DFT results

InGaZnO₄ in the amorphous phase, In atom (bonded to 5 O; 3.45 Å from the defect) at an O vacancy (charge 0; the missing O was bonded to 1 Ga and 2 Zn; nearest metals Zn at 1.6 Å, Ga at 1.7 Å, Zn at 1.8 Å, Zn at 2.7 Å and Zn at 3.3 Å) | LAK on r2SCAN geometries (remark: such values missed their lab check, which had only other elements; a learned potential made the glass) | QCC C_Q for In-115 -154 MHz
amorphous mixed oxide of indium, gallium and zinc in the atomic proportions 10:1:1, In atom (bonded to 6 O; 3.31 Å from the defect) at an O vacancy holding two H (charge 0; as two H on metals; the missing O was bonded to 4 In; nearest metals In at 2.1 Å, In at 2.2 Å, In at 2.3 Å, In at 2.3 Å and In at 3.4 Å) | r2SCAN (remark: such values missed their lab check, which had only other elements; a learned potential made the glass; the sign means little, as η is near 1) | QCC C_Q for In-115 130 MHz | asymmetry ηQ of the quadrupole coupling tensor 0.90